Within PBEsol against the same structure relaxed again, La$_{3}$Al (Pm$\bar{3}$m, #221) (compare: structure) is found to have an energy in PBEsol above the lower structure in its try's report of 16 meV per atom.
anatase-type ZrO2 (I41/amd) (compare: structure) was studied in PBEsol against the same structure relaxed again, where its energy in PBEsol above the lower structure in its try's report equals 52 meV per atom.
Within PBEsol against the same structure relaxed again, YNiGa$_{2}$ (Cmcm, #63) (compare: structure) is found to have an energy in PBEsol above the lower structure in its try's report of -12 meV per atom.